In2Ga3AlSb6 (Pmm2) was studied in PET-MAD-S 1.6 (machine-learned potential), where its compression modulus equals 46 GPa.
Al3Pt2Y (P6/mmm) was studied in HSE06, where its compression modulus equals 140 GPa.
Sn2CaSr5O2 (I4/mmm) was studied in PBEsol, where its compression modulus equals 50 GPa.
CuFe4Cr (F-43m) was studied in PET-OMat-S (machine-learned potential), where its compression modulus equals 131 GPa.
AgTlGeBr6 (P312) was studied in HSE06, where its compression modulus equals 14 GPa.
Within PBEsol, Ti3CuRh2 (Cmmm) is found to have a compression modulus of 188 GPa.
In4NPAs2 (I-4) was studied in PET-OMAD-S+D3(BJ) (machine-learned potential), where its compression modulus equals 75 GPa.
Within PET-OMat-S (machine-learned potential), GaB2N2P (I-4m2) is found to have a compression modulus of 192 GPa.
Within optB88-vdW, Lu2AgAsSe2 (I-4m2) is found to have a compression modulus of 31 GPa.
Within PBEsol, Al3Ga2PdMg3 (P-62m) is found to have a compression modulus of 75 GPa.
Within PBEsol, AuTi7 (P4/mmm) is found to have a compression modulus of 126 GPa.
Within PET-OMAD-S (machine-learned potential), GaIn5As2P4 (C2) is found to have a compression modulus of 62 GPa.
Within PET-OMat-S (machine-learned potential), CsKZn2P2 (P-3m1) is found to have a compression modulus of 35 GPa.
Within PET-OMAD-S (machine-learned potential), SnPt2Ti2Si (P-4m2) is found to have a compression modulus of 156 GPa.
Within PBEsol, In3GaP3Sb (Pmm2) is found to have a compression modulus of 61 GPa.
Within PBEsol, InNi6Ta (P-6m2) is found to have a compression modulus of 214 GPa.